Calculated properties

| formula | system | method | remark | Co 2p3/2 binding energy shift relative to the substrate peak [eV] | initial-state contribution to the Co 2p3/2 core-level shift relative to the substrate peak [eV] | final-state contribution to the Co 2p3/2 core-level shift relative to the substrate peak [eV] |
|---|---|---|---|---|---|---|
| clean (0001) surface of cobalt | surface Co atom (bonded to 9 Co, and to B of the adsorbate; 0.1 Å above the adsorbate-free surface's top heavy atom; one of 2 alike) beside reacted B2H6 (split into B2H5 (on Co) and H (on Co)), coverage 1.19 per nm² | r²SCAN ΔSCF on r²SCAN+rVV10 geometries | its lab check passed, but had no case like this; other products may be lower; about the mean of a spin-split line | -0.12 | -0.14 | 0.02 |